Formula & Symmetry & System & Method & Remark & Result \\
\hline
monoclinic GaAl2N3 & Cm & - & GGA-PBE & - & shortest distance from Ga to its first shell of neighbours 1.957 Å; longest distance from Ga to its first shell of neighbours 1.980 Å \\
monoclinic Ga5P2AsSb2 & Cm & - & GGA-PBEsol & - & shortest distance from Ga to its first shell of neighbours 2.368 Å; longest distance from Ga to its first shell of neighbours 2.634 Å \\
monoclinic Al2Ga2P3As & Pm & - & GGA-PBEsol & - & shortest distance from Ga to its first shell of neighbours 2.364 Å; longest distance from Ga to its first shell of neighbours 2.445 Å \\
monoclinic In2GaAl3N6 & Cm & - & GGA-PBEsol & - & shortest distance from Ga to its first shell of neighbours 1.937 Å; longest distance from Ga to its first shell of neighbours 2.019 Å \\
orthorhombic Cr3GaB4 & Pmmm & (001) in-plane biaxial strain of +2.4% & GGA-PBEsol & doubtful & shortest distance from Ga to its first shell of neighbours 2.216 Å; longest distance from Ga to its first shell of neighbours 2.216 Å \\
monoclinic GaAlN2 & Cm & - & GGA-PBE & - & shortest distance from Ga to its first shell of neighbours 1.948 Å; longest distance from Ga to its first shell of neighbours 1.986 Å \\
InGaS2 & - & isolated sheet, uniaxially strained by +0.5% along a shortest lattice vector & GGA-PBE & doubtful & shortest distance from Ga to its first shell of neighbours 2.335 Å \\
monoclinic Mg4CuGaO6 & P2/m & - & GGA-PBEsol & - & shortest distance from Ga to its first shell of neighbours 1.894 Å; longest distance from Ga to its first shell of neighbours 1.894 Å \\
monoclinic Ga6AlN7 & C2/m & - & GGA-PBE & - & shortest distance from Ga to its first shell of neighbours 2.113 Å; longest distance from Ga to its first shell of neighbours 2.162 Å \\
monoclinic InGaO3 & Cm & - & GGA-PBEsol & - & shortest distance from Ga to its first shell of neighbours 1.873 Å; longest distance from Ga to its first shell of neighbours 2.095 Å \\
monoclinic InGa3N2As2 & Pm & - & GGA-PBEsol & - & shortest distance from Ga to its first shell of neighbours 1.973 Å; longest distance from Ga to its first shell of neighbours 2.054 Å \\
monoclinic In6Ga2Te3Se5 & Pm & - & r2SCAN+D3(BJ) & - & shortest distance from Ga to its first shell of neighbours 2.502 Å; longest distance from Ga to its first shell of neighbours 2.659 Å \\
In3GaN4 & Cm & - & GGA-PBEsol & - & shortest distance from Ga to its first shell of neighbours 1.967 Å; longest distance from Ga to its first shell of neighbours 2.032 Å \\
In4GaAlN6 & Cm & - & r²SCAN & - & shortest distance from Ga to its first shell of neighbours 1.949 Å; longest distance from Ga to its first shell of neighbours 1.970 Å \\
monoclinic GaIn2BP4 & Pm & - & GGA-PBE & - & shortest distance from Ga to its first shell of neighbours 2.353 Å; longest distance from Ga to its first shell of neighbours 2.569 Å \\
monoclinic InGa2AlO6 & Cm & - & GGA-PBE & - & shortest distance from Ga to its first shell of neighbours 1.846 Å; longest distance from Ga to its first shell of neighbours 1.907 Å \\
monoclinic BeGa2O4 & P21/m & - & GGA-PBE & - & shortest distance from Ga to its first shell of neighbours 1.824 Å; longest distance from Ga to its first shell of neighbours 1.900 Å \\
rhombohedral CsGa7 & R-3m & -4.5% [1-100] uniaxial strain & GGA-PBEsol & doubtful & shortest distance from Ga to its first shell of neighbours 2.522 Å \\
GaTaCGe & P3m1 & +2% biaxial strain in the (0001) plane & GGA-PBE & doubtful & shortest distance from Ga to its first shell of neighbours 2.029 Å \\
monoclinic ScGaInAlO6 & Cm & - & GGA-PBEsol & - & shortest distance from Ga to its first shell of neighbours 1.830 Å; longest distance from Ga to its first shell of neighbours 1.855 Å \\
Ga3AlAs4 & Cm & - & GGA-PBEsol & - & shortest distance from Ga to its first shell of neighbours 2.461 Å; longest distance from Ga to its first shell of neighbours 2.473 Å \\
monoclinic CuGa2Al3O8 & Cm & - & GGA-PBEsol & - & shortest distance from Ga to its first shell of neighbours 1.801 Å; longest distance from Ga to its first shell of neighbours 1.890 Å \\
monoclinic MgGa2S2Se2 & C2 & - & GGA-PBEsol & - & shortest distance from Ga to its first shell of neighbours 2.291 Å; longest distance from Ga to its first shell of neighbours 2.412 Å \\
monoclinic GaAl5As6 & Cm & - & GGA-PBE & - & shortest distance from Ga to its first shell of neighbours 2.494 Å; longest distance from Ga to its first shell of neighbours 2.504 Å \\
In3GaP2As2 & Cm & - & GGA-PBE & - & shortest distance from Ga to its first shell of neighbours 2.440 Å; longest distance from Ga to its first shell of neighbours 2.494 Å \\
monoclinic Ga6SeS5 & Cm & - & PBE+D3(BJ) & - & shortest distance from Ga to its first shell of neighbours 2.349 Å; longest distance from Ga to its first shell of neighbours 2.466 Å \\
orthorhombic GaVS4 & Cmmm & 10 GPa & GGA-PBEsol & doubtful & shortest distance from Ga to its first shell of neighbours 2.301 Å \\
monoclinic ScGaAl2N4 & Cm & - & GGA-PBE & - & shortest distance from Ga to its first shell of neighbours 1.941 Å; longest distance from Ga to its first shell of neighbours 2.036 Å \\
Zn2GaAl3O8 & Cm & - & GGA-PBEsol & - & shortest distance from Ga to its first shell of neighbours 1.814 Å; longest distance from Ga to its first shell of neighbours 2.042 Å \\
monoclinic Sc2InAlGaN5 & Cm & - & GGA-PBE & - & shortest distance from Ga to its first shell of neighbours 2.040 Å; longest distance from Ga to its first shell of neighbours 2.127 Å \\
monoclinic GaAl3N4 & Pm & - & GGA-PBEsol & - & shortest distance from Ga to its first shell of neighbours 1.933 Å; longest distance from Ga to its first shell of neighbours 1.958 Å \\
Ni3Ga4 & C2/m & - & GGA-PBEsol & - & shortest distance from Ga to its first shell of neighbours 2.388 Å; longest distance from Ga to its first shell of neighbours 2.528 Å \\